Task: estimate the r²SCAN+rVV10 result for an O vacancy with 2 N in place of 2 O beside it near the interface of amorphous HfO2 on monolayer MoS2 (1.1 Å into the amorphous HfO2 from interface 1) (remark: one site in one model; a metastable level in HSE06; includes a wider rearrangement of the stack; the same calculation in HSE06 missed its lab check).
Answer: transition level above valence band of monolayer MoS2 (+1/0) 0.59 eV

Task: estimate the HISS result for an interstitial H atom close to the interface of amorphous Al2O3 with single-layer MoS2 (0.4 Å into the monolayer MoS2 from interface 2, bonded to 1 O at charge +1, bonded to 1 Al at charge -1) (remark: one site in one model; not converged with the cell's size; its depth differs with its charge; the same calculation in HSE06 missed its lab check).
Answer: transition level above valence band of monolayer MoS2 (+1/-1) 2.13 eV